{"formula": "Lu15AgBi16O48", "sg": "P1, triclinic", "xc": "DFT-r2SCAN", "net moment [μB/atom]": 0.00}
{"formula": "NbMoNi3Si", "sg": "R3m", "xc": "DFT-r2SCAN", "net moment [μB/atom]": 0.27}